Relaxed structures from a DFT study of the reaction Ga-O-H* + ZrCl4 → Ga-O-ZrCl3* + HCl (next cycle's ligand exchange; following O-H* + GaMe3 → O-GaMe2* + CH4 and then O-GaMe2* + H2O → O-GaMe(OH)* + CH4 and then O-GaMe(OH)* + H2O → O-Ga(OH)2* + CH4; the grafted Ga is bonded to one O and one OH of the surface) on α-cristobalite SiO2(101) with 4.9 single silanols per nm²

They can include metastable forms, forms that only their symmetry keeps from distorting, and reference structures, such as a clean host or a free molecule. Many lattices were held, and may come from another functional. Learned potentials proposed many of the starting structures, and made any amorphous part.

A slab (4 Cl, 1 Ga, 17 H, 66 O, 32 Si and 1 Zr atoms), relaxed in r2SCAN+rVV10 with the first 40 atoms held:
121
Lattice="12.8567 0 0 -2.0524 12.6918 0 0 0 27.5" pbc="T T F"
H 7.08 2.814 6
H 3.353 5.987 6
H -0.375 9.16 6
H 8.755 12.333 6
H 1.73 0.184 6.474
H 10.859 3.357 6.474
H 7.132 6.53 6.474
H 3.405 9.703 6.474
O 5.86 1.102 7.332
O 2.133 4.275 7.332
O 11.262 7.448 7.332
O 7.535 10.621 7.332
Si 6.589 2.542 7.355
Si 2.862 5.715 7.355
Si -0.866 8.888 7.355
Si 8.264 12.061 7.355
Si 2.254 0.294 7.843
O 9.266 0.518 7.774
Si 11.383 3.467 7.843
O 5.539 3.691 7.774
Si 7.656 6.64 7.843
O 1.812 6.864 7.774
Si 3.929 9.813 7.843
O 10.942 10.037 7.774
O 0 2.816 7.898
O 9.129 5.989 7.898
O 5.402 9.162 7.898
O 1.675 12.335 7.898
Si 5.232 0.017 8.345
O 2.383 1.84 8.29
Si 1.505 3.19 8.345
O 11.512 5.013 8.29
Si 10.634 6.363 8.345
O 7.785 8.186 8.29
Si 6.907 9.536 8.345
O 4.058 11.358 8.29
O 7.806 2.577 8.414
O 4.078 5.75 8.414
O 0.351 8.923 8.414
O 9.48 12.096 8.414
Si 9.102 1.718 8.852
O 10.409 2.669 8.868
Si 5.38 4.897 8.862
O 6.684 5.847 8.864
Si 1.646 8.066 8.851
O 2.956 9.015 8.868
Si 10.779 11.238 8.851
O -0.773 12.194 8.865
O 5.315 0.668 9.812
O 10.652 6.996 9.829
O 6.944 10.153 9.838
O 1.516 3.782 9.851
O 8.873 1.137 10.346
O 1.401 7.506 10.344
O 10.578 10.657 10.34
O 5.191 4.382 10.385
O 1.775 11.626 11.101
Si 4.589 0.355 11.204
O 0.015 2.167 11.304
Si 0.862 3.545 11.311
O 9.264 5.283 11.251
Si 10.015 6.721 11.285
O 5.567 8.415 11.254
Si 6.33 9.84 11.292
O 3.56 1.554 11.519
O 8.976 7.905 11.647
O 5.264 11.024 11.638
O -0.085 4.794 11.672
Si 9.394 1.311 11.87
Si 5.67 4.543 11.932
Si 1.923 7.694 11.863
Si 11.085 10.854 11.866
O 10.847 0.65 12.047
O 3.389 7.039 12.003
O -0.29 10.236 12.047
O 7.151 3.943 12.127
O 9.496 2.86 12.294
O 2.09 9.258 12.262
Si 1.248 10.638 12.293
O -1.648 12.418 12.256
O 5.734 0.351 12.361
Si 12.373 1.071 12.397
O 2.044 3.485 12.425
Si 8.707 4.27 12.397
O 5.718 6.077 12.445
O 11.184 6.75 12.396
Si 4.893 7.469 12.395
O 7.474 9.889 12.426
Si 3.395 2.659 12.69
Si 5.026 12.223 12.672
O 8.34 0.504 12.826
O 4.639 3.66 12.82
Si -0.35 5.923 12.809
Si 8.815 9.039 12.804
O 10.058 10.071 12.825
O 0.911 6.939 12.866
O 1.516 11.452 13.664
O 4.986 8.341 13.762
H 3.07 0.796 13.872
O 12.519 1.719 13.866
O 8.907 4.953 13.856
O 3.281 1.734 14.062
O 4.636 11.493 14.15
H 9.801 4.954 14.227
O -0.703 5.266 14.244
H 8.433 7.459 14.346
O 8.689 8.385 14.27
H 5.102 10.653 14.322
H 4.26 8.412 14.406
H 0.131 1.235 14.564
H -0.084 4.657 14.669
Ga 2.772 11.273 14.943
O 3.211 9.635 15.537
Cl 1.628 0.083 15.965
O 4.725 0.084 15.999
Cl 5.415 2.969 16.129
Cl 1.884 3.736 16.069
H 5.597 0.468 16.174
H 2.721 9.327 16.306
Zr 3.305 1.834 16.391
Cl 3.312 1.602 18.723

A slab (4 Cl, 1 Ga, 17 H, 66 O, 32 Si and 1 Zr atoms), relaxed in r2SCAN+rVV10 with the first 40 atoms held:
121
Lattice="12.8567 0 0 -2.0524 12.6918 0 0 0 27.5" pbc="T T F"
H 7.08 2.814 6
H 3.353 5.987 6
H -0.375 9.16 6
H 8.755 12.333 6
H 1.73 0.184 6.474
H 10.859 3.357 6.474
H 7.132 6.53 6.474
H 3.405 9.703 6.474
O 5.86 1.102 7.332
O 2.133 4.275 7.332
O 11.262 7.448 7.332
O 7.535 10.621 7.332
Si 6.589 2.542 7.355
Si 2.862 5.715 7.355
Si -0.866 8.888 7.355
Si 8.264 12.061 7.355
Si 2.254 0.294 7.843
O 9.266 0.518 7.774
Si 11.383 3.467 7.843
O 5.539 3.691 7.774
Si 7.656 6.64 7.843
O 1.812 6.864 7.774
Si 3.929 9.813 7.843
O 10.942 10.037 7.774
O 0 2.816 7.898
O 9.129 5.989 7.898
O 5.402 9.162 7.898
O 1.675 12.335 7.898
Si 5.232 0.017 8.345
O 2.383 1.84 8.29
Si 1.505 3.19 8.345
O 11.512 5.013 8.29
Si 10.634 6.363 8.345
O 7.785 8.186 8.29
Si 6.907 9.536 8.345
O 4.058 11.358 8.29
O 7.806 2.577 8.414
O 4.078 5.75 8.414
O 0.351 8.923 8.414
O 9.48 12.096 8.414
Si 9.103 1.719 8.85
O 10.408 2.67 8.868
Si 5.378 4.895 8.859
O 6.683 5.846 8.866
Si 1.647 8.067 8.851
O 2.957 9.015 8.867
Si 10.78 11.24 8.851
O -0.772 12.194 8.865
O 5.334 0.682 9.802
O 10.651 6.986 9.835
O 6.921 10.144 9.844
O 1.523 3.784 9.85
O 8.88 1.13 10.341
O 1.41 7.513 10.347
O 10.576 10.675 10.347
O 5.182 4.357 10.374
O 1.809 11.618 11.074
Si 4.604 0.357 11.187
O 0.02 2.164 11.29
Si 0.875 3.538 11.31
O 9.249 5.291 11.266
Si 10.019 6.718 11.296
O 5.57 8.406 11.295
Si 6.324 9.837 11.31
O 3.556 1.542 11.492
O -0.06 4.794 11.678
O 8.994 7.913 11.662
O 5.263 11.019 11.682
Si 9.407 1.31 11.861
Si 5.669 4.502 11.916
Si 1.934 7.706 11.865
Si -1.755 10.867 11.867
O 10.859 0.645 12.043
O 3.39 7.037 12.014
O -0.271 10.25 12.023
O 7.152 3.902 12.106
O 5.743 0.371 12.349
O 9.518 2.862 12.274
O 2.105 9.268 12.265
Si 1.268 10.652 12.278
O -1.636 12.426 12.283
Si 12.381 1.08 12.395
O 2.051 3.456 12.428
Si 8.701 4.254 12.391
O 5.717 6.034 12.425
O 11.184 6.722 12.411
Si 4.9 7.434 12.42
O 7.491 9.898 12.421
Si 3.391 2.618 12.693
Si 5.03 12.245 12.69
O 8.353 0.517 12.823
O 4.663 3.594 12.817
Si -0.329 5.923 12.813
Si 8.833 9.058 12.808
O 10.086 10.076 12.833
O 0.91 6.963 12.864
O 1.518 11.491 13.636
H 3.292 0.653 13.784
O 12.511 1.77 13.848
O 5.025 8.207 13.836
O 8.857 4.903 13.87
O 3.292 1.614 14.019
H 9.75 4.98 14.232
O 4.631 11.593 14.19
O -0.64 5.266 14.258
O 8.723 8.43 14.289
H 8.213 7.624 14.409
H 4.264 8.463 14.389
H 5.135 10.81 14.47
H 0.088 1.332 14.595
H 0.021 4.693 14.666
Ga 2.76 11.361 14.978
Cl 6.142 2.784 15.451
O 3.242 9.686 15.456
Cl 2.808 4.009 15.658
O 4.48 0.095 15.993
H 2.769 9.316 16.207
Zr 3.476 1.718 16.296
Cl 1.297 0.764 16.546
H 6.624 2.384 16.574
Cl 4.252 2.232 18.477

A slab (4 Cl, 1 Ga, 17 H, 66 O, 32 Si and 1 Zr atoms), relaxed in r2SCAN+rVV10 with the first 40 atoms held:
121
Lattice="12.8567 0 0 -2.0524 12.6918 0 0 0 27.5" pbc="T T F"
H 7.08 2.814 6
H 3.353 5.987 6
H -0.375 9.16 6
H 8.755 12.333 6
H 1.73 0.184 6.474
H 10.859 3.357 6.474
H 7.132 6.53 6.474
H 3.405 9.703 6.474
O 5.86 1.102 7.332
O 2.133 4.275 7.332
O 11.262 7.448 7.332
O 7.535 10.621 7.332
Si 6.589 2.542 7.355
Si 2.862 5.715 7.355
Si -0.866 8.888 7.355
Si 8.264 12.061 7.355
Si 2.254 0.294 7.843
O 9.266 0.518 7.774
Si 11.383 3.467 7.843
O 5.539 3.691 7.774
Si 7.656 6.64 7.843
O 1.812 6.864 7.774
Si 3.929 9.813 7.843
O 10.942 10.037 7.774
O 0 2.816 7.898
O 9.129 5.989 7.898
O 5.402 9.162 7.898
O 1.675 12.335 7.898
Si 5.232 0.017 8.345
O 2.383 1.84 8.29
Si 1.505 3.19 8.345
O 11.512 5.013 8.29
Si 10.634 6.363 8.345
O 7.785 8.186 8.29
Si 6.907 9.536 8.345
O 4.058 11.358 8.29
O 7.806 2.577 8.414
O 4.078 5.75 8.414
O 0.351 8.923 8.414
O 9.48 12.096 8.414
Si 1.654 8.064 8.847
Si 9.107 1.721 8.85
O 10.408 2.676 8.867
Si 5.375 4.891 8.851
O 6.678 5.849 8.867
O 2.955 9.024 8.866
Si 10.78 11.237 8.854
O -0.774 12.192 8.865
O 5.25 0.676 9.82
O 1.517 3.828 9.829
O 10.648 6.992 9.831
O 6.929 10.184 9.822
O 5.159 4.312 10.342
O 1.494 7.455 10.332
O 10.582 10.646 10.345
O 8.926 1.145 10.351
O 1.737 11.707 11.208
Si 4.557 0.434 11.254
O 0.103 2.188 11.297
Si 0.886 3.608 11.301
O 9.182 5.368 11.295
Si 10.011 6.758 11.294
O 5.534 8.506 11.283
Si 6.302 9.934 11.276
O 3.576 1.641 11.641
O -0.122 4.823 11.643
O 8.999 7.982 11.623
O 5.264 11.126 11.628
Si 9.456 1.368 11.867
Si 5.686 4.478 11.863
Si 1.973 7.704 11.857
Si -1.744 10.865 11.863
O 7.155 3.839 12.025
O 10.906 0.719 12.097
O 3.447 7.078 12.125
O -0.283 10.211 12.06
O 5.837 6.053 12.245
O 2.134 9.278 12.164
O -1.61 12.43 12.211
O 9.558 2.926 12.257
Si 4.991 7.414 12.347
Si 1.255 10.63 12.334
O 5.748 0.423 12.371
Si 12.452 1.104 12.395
O 2.064 3.625 12.404
Si 8.673 4.272 12.38
O 11.175 6.767 12.405
O 7.471 9.982 12.388
Si 5.057 12.329 12.677
O 8.388 0.586 12.821
Si 3.363 2.757 12.816
Si -0.332 5.953 12.797
O 0.913 6.985 12.823
Si 8.801 9.118 12.753
O 4.664 3.727 12.855
O 10.065 10.112 12.852
O 5.298 8.083 13.848
O 1.504 11.245 13.787
O -0.269 1.691 13.893
O 8.889 4.807 13.892
H 6.262 8.216 13.962
O 8.474 8.31 14.13
H 0.617 1.842 14.249
O 3.021 2.09 14.238
H 8.481 5.626 14.198
O 4.705 11.669 14.169
O -0.438 5.33 14.278
H 11.649 4.792 14.493
H 5.383 11.139 14.691
H 3.631 1.524 14.752
Ga 2.889 11.454 14.904
H 8.351 8.793 14.957
Cl 2.892 6.717 15.482
H 2.395 9.24 15.479
O 3.219 9.741 15.59
O 4.62 0.294 15.772
Cl 6.326 10.056 15.985
Zr 4.674 8.13 16.163
Cl 6.447 6.538 16.282
H 5.316 0.609 16.357
Cl 4.243 8.365 18.446

A slab (4 Cl, 1 Ga, 17 H, 66 O, 32 Si and 1 Zr atoms), relaxed in r2SCAN+rVV10 with the first 40 atoms held:
121
Lattice="12.8567 0 0 -2.0524 12.6918 0 0 0 27.5" pbc="T T F"
H 7.08 2.814 6
H 3.353 5.987 6
H -0.375 9.16 6
H 8.755 12.333 6
H 1.73 0.184 6.474
H 10.859 3.357 6.474
H 7.132 6.53 6.474
H 3.405 9.703 6.474
O 5.86 1.102 7.332
O 2.133 4.275 7.332
O 11.262 7.448 7.332
O 7.535 10.621 7.332
Si 6.589 2.542 7.355
Si 2.862 5.715 7.355
Si -0.866 8.888 7.355
Si 8.264 12.061 7.355
Si 2.254 0.294 7.843
O 9.266 0.518 7.774
Si 11.383 3.467 7.843
O 5.539 3.691 7.774
Si 7.656 6.64 7.843
O 1.812 6.864 7.774
Si 3.929 9.813 7.843
O 10.942 10.037 7.774
O 0 2.816 7.898
O 9.129 5.989 7.898
O 5.402 9.162 7.898
O 1.675 12.335 7.898
Si 5.232 0.017 8.345
O 2.383 1.84 8.29
Si 1.505 3.19 8.345
O 11.512 5.013 8.29
Si 10.634 6.363 8.345
O 7.785 8.186 8.29
Si 6.907 9.536 8.345
O 4.058 11.358 8.29
O 7.806 2.577 8.414
O 4.078 5.75 8.414
O 0.351 8.923 8.414
O 9.48 12.096 8.414
Si 9.109 1.72 8.85
O 10.407 2.678 8.865
Si 5.376 4.89 8.852
O 6.677 5.85 8.867
Si 1.655 8.065 8.85
O 2.955 9.025 8.866
Si 10.779 11.237 8.852
O -0.774 12.192 8.865
O 5.245 0.687 9.816
O 1.53 3.834 9.825
O 10.63 7.007 9.828
O 6.912 10.181 9.822
O 8.949 1.125 10.347
O 5.167 4.297 10.338
O 1.504 7.466 10.342
O 10.575 10.645 10.341
Si 4.549 0.446 11.248
O 1.739 11.712 11.195
O 0.083 2.204 11.272
Si 0.879 3.615 11.284
O 9.185 5.386 11.298
Si 9.986 6.79 11.292
O 5.514 8.545 11.337
Si 6.293 9.964 11.286
O 3.554 1.646 11.636
O -0.12 4.84 11.617
O 8.981 8.012 11.639
O 5.26 11.168 11.619
Si 9.465 1.385 11.863
Si 5.685 4.486 11.862
Si 1.968 7.716 11.874
Si -1.75 10.874 11.857
O 7.152 3.85 12.048
O 10.912 0.744 12.147
O -0.289 10.222 12.052
O 9.57 2.95 12.2
O 5.822 6.064 12.21
O 3.439 7.102 12.17
O 2.115 9.29 12.19
O -1.603 12.444 12.186
Si 1.244 10.65 12.33
O 5.737 0.454 12.367
Si 12.469 1.119 12.387
O 2.041 3.632 12.408
Si 8.673 4.286 12.38
O 11.164 6.807 12.394
Si 4.991 7.424 12.382
O 7.475 10.043 12.377
Si 5.052 12.366 12.671
O 8.382 0.625 12.819
Si 3.351 2.766 12.807
O 4.648 3.737 12.845
Si -0.363 5.965 12.763
O 0.898 6.98 12.824
Si 8.783 9.156 12.765
O 10.064 10.136 12.855
O 1.484 11.296 13.772
O -0.147 1.72 13.873
O 8.746 4.856 13.886
O 5.329 8.023 13.903
H 6.301 8.047 14.042
H 0.763 1.701 14.205
O 2.999 2.106 14.233
O -0.694 5.298 14.201
O 8.441 8.389 14.156
O 4.694 11.71 14.163
H 9.599 5.1 14.263
H -0.138 4.586 14.53
H 5.364 11.178 14.696
H 3.617 1.548 14.752
Ga 2.874 11.507 14.886
H 8.312 8.899 14.965
H 2.369 9.288 15.425
Cl 2.843 6.767 15.525
O 3.191 9.788 15.55
O 4.598 0.35 15.75
Cl 6.275 10.119 16.019
Zr 4.631 8.193 16.211
H 5.289 0.666 16.34
Cl 6.374 6.619 16.481
Cl 4.088 8.526 18.46

A slab (4 Cl, 1 Ga, 17 H, 66 O, 32 Si and 1 Zr atoms), relaxed in r2SCAN+rVV10 with the first 40 atoms held:
121
Lattice="12.8567 0 0 -2.0524 12.6918 0 0 0 27.5" pbc="T T F"
H 7.08 2.814 6
H 3.353 5.987 6
H -0.375 9.16 6
H 8.755 12.333 6
H 1.73 0.184 6.474
H 10.859 3.357 6.474
H 7.132 6.53 6.474
H 3.405 9.703 6.474
O 5.86 1.102 7.332
O 2.133 4.275 7.332
O 11.262 7.448 7.332
O 7.535 10.621 7.332
Si 6.589 2.542 7.355
Si 2.862 5.715 7.355
Si -0.866 8.888 7.355
Si 8.264 12.061 7.355
Si 2.254 0.294 7.843
O 9.266 0.518 7.774
Si 11.383 3.467 7.843
O 5.539 3.691 7.774
Si 7.656 6.64 7.843
O 1.812 6.864 7.774
Si 3.929 9.813 7.843
O 10.942 10.037 7.774
O 0 2.816 7.898
O 9.129 5.989 7.898
O 5.402 9.162 7.898
O 1.675 12.335 7.898
Si 5.232 0.017 8.345
O 2.383 1.84 8.29
Si 1.505 3.19 8.345
O 11.512 5.013 8.29
Si 10.634 6.363 8.345
O 7.785 8.186 8.29
Si 6.907 9.536 8.345
O 4.058 11.358 8.29
O 7.806 2.577 8.414
O 4.078 5.75 8.414
O 0.351 8.923 8.414
O 9.48 12.096 8.414
Si 9.103 1.72 8.847
Si 10.777 11.24 8.85
O 10.41 2.67 8.867
Si 5.379 4.895 8.861
O 6.683 5.846 8.866
Si 1.645 8.067 8.851
O 2.958 9.01 8.869
O -0.771 12.19 8.867
O 5.346 0.665 9.811
O 10.665 6.994 9.828
O 1.546 3.776 9.858
O 6.921 10.123 9.852
O 8.875 1.135 10.331
O 1.381 7.516 10.347
O 10.544 10.681 10.343
O 5.189 4.363 10.379
O 1.891 11.545 11.074
Si 4.671 0.292 11.215
O 9.266 5.264 11.221
O 0.101 2.078 11.251
Si 0.907 3.476 11.312
Si 10.029 6.693 11.277
O 5.596 8.384 11.334
Si 6.345 9.82 11.33
O 3.581 1.444 11.537
O -0.066 4.693 11.713
O 8.998 7.873 11.659
O 5.293 10.994 11.715
Si 9.417 1.305 11.845
Si 5.675 4.493 11.923
Si 1.917 7.664 11.865
O -0.265 10.213 11.928
Si 11.104 10.831 11.853
O 10.876 0.639 11.987
O 3.386 7.011 11.954
O 7.165 3.909 12.106
O 9.54 2.858 12.265
O 2.07 9.211 12.331
Si 1.262 10.611 12.254
O -1.631 12.379 12.316
O 5.795 0.325 12.378
Si 12.39 1.039 12.368
Si 8.72 4.247 12.368
O 11.205 6.689 12.382
Si 4.878 7.414 12.424
O 7.529 9.876 12.427
O 2.069 3.382 12.454
O 5.695 6.015 12.465
Si 3.428 2.555 12.695
O 8.388 0.519 12.813
O 4.665 3.567 12.802
Si -0.339 5.857 12.808
Si 8.852 9.012 12.81
O 10.121 10.014 12.832
Si 5.086 12.2 12.765
O 0.926 6.866 12.859
O 1.417 11.496 13.597
H 3.288 0.652 13.805
O 12.413 1.737 13.828
O 8.907 4.938 13.828
O 4.901 8.172 13.859
O 3.317 1.606 14.072
H 9.801 4.945 14.198
O -0.704 5.228 14.258
H 8.446 7.437 14.341
H 4.082 8.438 14.306
O 8.725 8.356 14.278
O 4.799 11.625 14.271
H 0.293 1.65 14.442
H 5.23 10.802 14.531
H -0.175 4.503 14.608
Ga 1.951 11.169 15.3
H 5.821 0.058 15.456
O 2.747 9.581 15.538
O 4.924 0.046 15.832
Cl 5.265 3.333 16.012
Cl 1.547 2.814 16.277
Zr 3.666 1.676 16.392
H 2.679 9.238 16.435
Cl 0.178 11.985 16.419
Cl 3.871 1.491 18.715

A slab (4 Cl, 1 Ga, 17 H, 66 O, 32 Si and 1 Zr atoms), relaxed in r2SCAN+rVV10 with the first 40 atoms held:
121
Lattice="12.8567 0 0 -2.0524 12.6918 0 0 0 27.5" pbc="T T F"
H 7.08 2.814 6
H 3.353 5.987 6
H -0.375 9.16 6
H 8.755 12.333 6
H 1.73 0.184 6.474
H 10.859 3.357 6.474
H 7.132 6.53 6.474
H 3.405 9.703 6.474
O 5.86 1.102 7.332
O 2.133 4.275 7.332
O 11.262 7.448 7.332
O 7.535 10.621 7.332
Si 6.589 2.542 7.355
Si 2.862 5.715 7.355
Si -0.866 8.888 7.355
Si 8.264 12.061 7.355
Si 2.254 0.294 7.843
O 9.266 0.518 7.774
Si 11.383 3.467 7.843
O 5.539 3.691 7.774
Si 7.656 6.64 7.843
O 1.812 6.864 7.774
Si 3.929 9.813 7.843
O 10.942 10.037 7.774
O 0 2.816 7.898
O 9.129 5.989 7.898
O 5.402 9.162 7.898
O 1.675 12.335 7.898
Si 5.232 0.017 8.345
O 2.383 1.84 8.29
Si 1.505 3.19 8.345
O 11.512 5.013 8.29
Si 10.634 6.363 8.345
O 7.785 8.186 8.29
Si 6.907 9.536 8.345
O 4.058 11.358 8.29
O 7.806 2.577 8.414
O 4.078 5.75 8.414
O 0.351 8.923 8.414
O 9.48 12.096 8.414
Si 10.774 11.235 8.844
Si 9.11 1.72 8.853
O 10.411 2.676 8.866
Si 5.38 4.895 8.856
O 6.683 5.848 8.867
Si 1.646 8.065 8.85
O 2.956 9.014 8.868
O -0.776 12.191 8.869
O 5.267 0.658 9.828
O 1.518 3.824 9.829
O 10.681 7.007 9.822
O 6.925 10.15 9.842
O 1.416 7.478 10.335
O 10.515 10.629 10.313
O 8.959 1.139 10.355
O 5.201 4.346 10.369
O 9.297 5.277 11.212
O 1.865 11.591 11.206
Si 4.65 0.334 11.283
O 0.161 2.118 11.298
Si 0.901 3.556 11.29
Si 10.043 6.714 11.27
O 5.588 8.445 11.32
Si 6.358 9.87 11.327
O 8.995 7.881 11.639
O 3.593 1.504 11.671
O -0.125 4.728 11.685
O 5.321 11.047 11.729
Si 1.964 7.648 11.848
O -0.26 10.122 11.835
Si -1.734 10.767 11.804
Si 9.473 1.331 11.881
Si 5.726 4.505 11.896
O 3.434 6.986 11.959
O 10.941 0.692 12.122
O 7.207 3.903 12.075
O -1.594 12.327 12.209
O 9.591 2.889 12.284
O 2.109 9.195 12.278
Si 1.231 10.558 12.3
O 5.836 0.387 12.383
Si 12.504 1.015 12.362
O 2.113 3.576 12.364
Si 8.751 4.267 12.361
O 5.782 6.042 12.39
O 11.209 6.733 12.389
Si 4.931 7.419 12.383
O 7.552 9.903 12.413
Si 3.42 2.709 12.723
O 8.426 0.557 12.835
O 4.718 3.637 12.825
Si -0.334 5.894 12.798
O 0.966 6.852 12.842
Si 8.854 9.013 12.798
O 10.139 9.999 12.824
Si 5.111 12.246 12.786
O 1.227 11.287 13.709
O 0.016 1.661 13.827
O 8.918 4.976 13.817
O 4.986 8.2 13.811
O 3.084 2.071 14.226
H 9.801 4.956 14.211
H 2.118 1.919 14.289
O -0.691 5.268 14.252
H 8.56 7.39 14.302
O 8.691 8.343 14.256
O 4.847 11.681 14.297
H 4.997 10.743 14.469
H 12.637 1.156 14.613
H 4.5 7.846 14.562
H -0.027 4.769 14.74
H 5.746 0.058 15.322
Ga 1.685 11.4 15.423
O 4.848 0.229 15.667
Cl 5.663 3.384 15.881
O 2.345 9.911 16.148
Zr 3.892 1.953 16.425
Cl 0.017 12.581 16.405
Cl 1.968 3.376 16.711
H 2.451 9.97 17.102
Cl 4.351 1.548 18.688

A slab (1 Ga, 17 H, 66 O and 32 Si atoms), relaxed in r2SCAN+rVV10 with the first 40 atoms held:
116
Lattice="12.8567 0 0 -2.0524 12.6918 0 0 0 27.5" pbc="T T F"
H 7.08 2.814 6
H 3.353 5.987 6
H -0.375 9.16 6
H 8.755 12.333 6
H 1.73 0.184 6.474
H 10.859 3.357 6.474
H 7.132 6.53 6.474
H 3.405 9.703 6.474
O 5.86 1.102 7.332
O 2.133 4.275 7.332
O 11.262 7.448 7.332
O 7.535 10.621 7.332
Si 6.589 2.542 7.355
Si 2.862 5.715 7.355
Si -0.866 8.888 7.355
Si 8.264 12.061 7.355
Si 2.254 0.294 7.843
O 9.266 0.518 7.774
Si 11.383 3.467 7.843
O 5.539 3.691 7.774
Si 7.656 6.64 7.843
O 1.812 6.864 7.774
Si 3.929 9.813 7.843
O 10.942 10.037 7.774
O 0 2.816 7.898
O 9.129 5.989 7.898
O 5.402 9.162 7.898
O 1.675 12.335 7.898
Si 5.232 0.017 8.345
O 2.383 1.84 8.29
Si 1.505 3.19 8.345
O 11.512 5.013 8.29
Si 10.634 6.363 8.345
O 7.785 8.186 8.29
Si 6.907 9.536 8.345
O 4.058 11.358 8.29
O 7.806 2.577 8.414
O 4.078 5.75 8.414
O 0.351 8.923 8.414
O 9.48 12.096 8.414
Si 1.645 8.063 8.847
Si 10.779 11.238 8.849
Si 9.108 1.72 8.853
O 10.409 2.675 8.868
Si 5.377 4.896 8.862
O 6.684 5.845 8.865
O 2.954 9.015 8.869
O -0.774 12.193 8.866
O 5.251 0.661 9.828
O 1.546 3.822 9.829
O 10.647 7.003 9.826
O 6.968 10.145 9.836
O 1.401 7.459 10.324
O 10.564 10.653 10.335
O 8.927 1.144 10.357
O 5.179 4.381 10.383
O 0.089 2.147 11.227
O 9.232 5.314 11.25
O 5.526 8.442 11.24
O 1.754 11.648 11.188
Si 4.568 0.379 11.262
Si 0.886 3.558 11.273
Si 10 6.743 11.278
Si 6.319 9.85 11.276
O -0.133 4.765 11.612
O 8.974 7.936 11.641
O 5.282 11.065 11.578
O 3.583 1.583 11.663
Si 1.912 7.659 11.843
Si 9.424 1.348 11.887
Si 5.649 4.555 11.928
Si 11.087 10.85 11.855
O 3.381 7.013 12.016
O -0.308 10.196 12.03
O 10.893 0.744 12.143
O 7.129 3.943 12.123
O 2.078 9.222 12.205
O -1.629 12.415 12.23
O 9.487 2.902 12.299
Si 1.228 10.599 12.327
O 5.761 0.355 12.378
Si 12.453 1.101 12.371
O 2.031 3.554 12.413
Si 8.675 4.298 12.39
O 5.738 6.101 12.412
O 11.173 6.754 12.389
Si 4.882 7.475 12.381
O 7.443 9.886 12.434
Si 5.06 12.232 12.653
O 8.373 0.517 12.821
Si 3.358 2.713 12.815
Si -0.373 5.887 12.757
O 0.894 6.894 12.842
Si 8.804 9.065 12.801
O 10.039 10.104 12.827
O 4.628 3.715 12.857
O -0.162 1.771 13.836
O 4.993 8.323 13.765
O 1.458 11.259 13.76
O 8.851 4.981 13.856
O 4.718 11.447 14.103
H 0.741 1.705 14.184
H 9.756 5.075 14.185
O -0.711 5.171 14.179
H 5.146 10.577 14.214
O 3.022 2.057 14.251
H -0.366 4.281 14.321
O 8.708 8.407 14.271
H 8.283 7.547 14.353
H 4.259 8.469 14.389
H 3.643 1.46 14.72
Ga 2.844 11.322 14.904
O 3.328 9.715 15.6
O 4.693 0.257 15.654
H 2.623 9.286 16.094
H 5.394 0.535 16.25

A slab (3 Cl, 1 Ga, 16 H, 66 O, 32 Si and 1 Zr atoms), relaxed in r2SCAN+rVV10 with the first 40 atoms held:
119
Lattice="12.8567 0 0 -2.0524 12.6918 0 0 0 27.5" pbc="T T F"
H 7.08 2.814 6
H 3.353 5.987 6
H -0.375 9.16 6
H 8.755 12.333 6
H 1.73 0.184 6.474
H 10.859 3.357 6.474
H 7.132 6.53 6.474
H 3.405 9.703 6.474
O 5.86 1.102 7.332
O 2.133 4.275 7.332
O 11.262 7.448 7.332
O 7.535 10.621 7.332
Si 6.589 2.542 7.355
Si 2.862 5.715 7.355
Si -0.866 8.888 7.355
Si 8.264 12.061 7.355
Si 2.254 0.294 7.843
O 9.266 0.518 7.774
Si 11.383 3.467 7.843
O 5.539 3.691 7.774
Si 7.656 6.64 7.843
O 1.812 6.864 7.774
Si 3.929 9.813 7.843
O 10.942 10.037 7.774
O 0 2.816 7.898
O 9.129 5.989 7.898
O 5.402 9.162 7.898
O 1.675 12.335 7.898
Si 5.232 0.017 8.345
O 2.383 1.84 8.29
Si 1.505 3.19 8.345
O 11.512 5.013 8.29
Si 10.634 6.363 8.345
O 7.785 8.186 8.29
Si 6.907 9.536 8.345
O 4.058 11.358 8.29
O 7.806 2.577 8.414
O 4.078 5.75 8.414
O 0.351 8.923 8.414
O 9.48 12.096 8.414
Si 1.653 8.066 8.849
Si 9.108 1.72 8.854
O 10.408 2.677 8.866
Si 5.377 4.891 8.854
O 6.677 5.852 8.866
O 2.957 9.021 8.866
Si 10.779 11.236 8.852
O -0.776 12.192 8.866
O 5.24 0.696 9.811
O 1.505 3.828 9.828
O 10.685 7.003 9.819
O 6.9 10.162 9.838
O 1.485 7.476 10.341
O 10.563 10.633 10.333
O 8.936 1.143 10.358
O 5.189 4.314 10.352
Si 4.543 0.432 11.242
O 9.182 5.349 11.204
Si 9.986 6.756 11.244
O 1.748 11.69 11.157
O 0.089 2.178 11.297
Si 0.867 3.6 11.295
Si 6.294 9.938 11.309
O 5.506 8.521 11.36
O 8.975 7.982 11.534
O 3.536 1.621 11.641
O -0.144 4.816 11.641
O 5.273 11.137 11.681
Si 9.444 1.373 11.883
Si 5.677 4.486 11.888
Si 1.944 7.722 11.873
Si 11.096 10.833 11.853
O -0.286 10.206 12.023
O 7.16 3.893 12.108
O 3.41 7.084 12.149
O 10.894 0.736 12.15
O 9.556 2.94 12.244
O 2.115 9.289 12.209
O -1.642 12.401 12.203
O 5.79 6.057 12.279
Si 1.241 10.655 12.315
O 5.735 0.446 12.352
Si 12.455 1.09 12.405
O 2.048 3.64 12.395
Si 8.698 4.304 12.351
O 11.113 6.757 12.401
Si 4.95 7.415 12.398
O 7.473 9.963 12.41
Si 8.79 9.064 12.728
Si 5.028 12.35 12.714
O 8.362 0.615 12.838
Si 3.335 2.748 12.807
O 4.651 3.699 12.846
Si -0.383 5.96 12.769
O 0.864 6.986 12.813
O 10.07 10.044 12.83
O 1.46 11.363 13.724
O 8.91 5.002 13.81
O -0.176 1.676 13.895
O 5.231 8.049 13.93
H 6.153 8.365 14.047
O 8.424 8.277 14.101
H 0.737 1.709 14.219
O 2.959 2.11 14.233
H 9.789 4.904 14.202
O -0.707 5.326 14.227
H 8.778 7.386 14.223
O 4.627 11.726 14.208
H 0.001 4.906 14.724
H 5.288 11.189 14.732
H 3.565 1.548 14.771
Ga 2.74 11.524 14.963
Cl 3 6.529 15.381
O 4.492 0.433 15.719
O 3.073 9.947 15.783
Cl 6.294 9.914 15.927
Zr 4.229 8.496 16
H 5.084 0.702 16.426
Cl 4.428 8.064 18.302
